DFT results

- RuAl (Pm-3m, cubic), chemical (antisite) disorder, S = 0.75, where S = 1 is full order and S = 0 a random alloy, magnetic moments started ferromagnetic: r2SCAN on PBEsol geometries (remark: this functional tends to overestimate metals' moments) g(E_F), electronic density of states per atom at the Fermi level 0.42 states/(eV atom), excess energy per atom over the defect-free crystal 0.126 eV atom⁻¹